Calculated properties

MACE-MPA-0 (machine-learned potential) run on LiAgC2 (space group P-6m2) finished: arithmetic mean of the Voigt and Reuss shear moduli = 24.58 GPa, polycrystalline Young's modulus (Hill) = 65.22 GPa, C11 = 72.90 GPa, C12 = 47.11 GPa, C13 = 9.81 GPa, C33 = 364.8 GPa
SevenNet-0 (machine-learned potential) run on SnSrCs₂GeTe₄ (space group No. 8) finished: arithmetic mean of the Voigt and Reuss shear moduli = 3.25 GPa, polycrystalline Young's modulus (Hill) = 8.96 GPa, isotropic Poisson ratio (VRH) = 0.381, aggregate compressional wave velocity VP = 1.919 km/s, polycrystalline transverse sound velocity = 0.840 km/s, Debye temperature from elastic constants = 81.04 K
SevenNet-l3i5 (machine-learned potential) run on Ni₄Co₅WTa₂ (space group No. 25) finished: arithmetic mean of the Voigt and Reuss shear moduli = 75.32 GPa, polycrystalline Young's modulus (Hill) = 204.6 GPa, isotropic Poisson ratio (VRH) = 0.358, aggregate compressional wave velocity VP = 5.261 km/s, polycrystalline transverse sound velocity = 2.473 km/s, Debye temperature from elastic constants = 361.2 K
Stillinger-Weber (force field) run on ordered ZnSe₀.₂Te₀.₈ (space group No. 119) finished: arithmetic mean of the Voigt and Reuss shear moduli = 23.71 GPa, polycrystalline Young's modulus (Hill) = 62.77 GPa, C11 = 93.00 GPa, C12 = 39.14 GPa, C13 = 46.70 GPa, C33 = 83.16 GPa
PBEsol run on Bi₂Sr₅OSe (space group No. 123) finished: arithmetic mean of the Voigt and Reuss shear moduli = 26.82 GPa, polycrystalline Young's modulus (Hill) = 66.22 GPa, C11 = 84.32 GPa, C12 = 19.60 GPa, C13 = 21.01 GPa
MACE-MPA-0 (machine-learned potential) run on Ir₆CrMo (space group No. 123) finished: arithmetic mean of the Voigt and Reuss shear moduli = 230.3 GPa, polycrystalline Young's modulus (Hill) = 564.8 GPa, C11 = 674.3 GPa, C12 = 144.3 GPa, C13 = 215.3 GPa, C33 = 593.4 GPa
PET-OMat-S (machine-learned potential) run on CrSc₃N (space group No. 221) (remark: not the ground state) finished: arithmetic mean of the Voigt and Reuss shear moduli = 57.19 GPa, polycrystalline Young's modulus (Hill) = 149.1 GPa, C11 = 188.5 GPa, C12 = 95.85 GPa, C44 = 65.86 GPa, isotropic Poisson ratio (VRH) = 0.304
MACE-MPA-0 (machine-learned potential) run on SnScIO₆ (space group No. 149) finished: arithmetic mean of the Voigt and Reuss shear moduli = 63.20 GPa, polycrystalline Young's modulus (Hill) = 165.7 GPa, C11 = 245.4 GPa, C12 = 119.6 GPa, C13 = 111.4 GPa, C33 = 168.5 GPa
SevenNet-l3i5 (machine-learned potential) run on IrZr₆Se₂ (space group No. 189) finished: arithmetic mean of the Voigt and Reuss shear moduli = 34.46 GPa, polycrystalline Young's modulus (Hill) = 94.41 GPa, C11 = 158.9 GPa, C12 = 103.3 GPa, C13 = 104.7 GPa, C33 = 147.1 GPa
SevenNet-l3i5 (machine-learned potential) run on IrNbPb₂O₆ (space group No. 225), on the lattice of Ba2NbIrO6 finished: arithmetic mean of the Voigt and Reuss shear moduli = 57.46 GPa, polycrystalline Young's modulus (Hill) = 155.1 GPa, C11 = 278.2 GPa, C12 = 118.1 GPa, C44 = 45.90 GPa, isotropic Poisson ratio (VRH) = 0.349
MACE-MPA-0 (machine-learned potential) run on Hg₂SnZn₃S₆ (space group No. 1) finished: arithmetic mean of the Voigt and Reuss shear moduli = 11.31 GPa, polycrystalline Young's modulus (Hill) = 31.50 GPa, isotropic Poisson ratio (VRH) = 0.393, aggregate compressional wave velocity VP = 3.513 km/s, polycrystalline transverse sound velocity = 1.477 km/s, Debye temperature from elastic constants = 171.8 K
PET-OMat-S (machine-learned potential) run on AgNi₃Ti₈ (space group No. 123) finished: arithmetic mean of the Voigt and Reuss shear moduli = 54.64 GPa, polycrystalline Young's modulus (Hill) = 143.5 GPa, C11 = 198.9 GPa, C12 = 80.60 GPa, C13 = 108.3 GPa, C33 = 159.0 GPa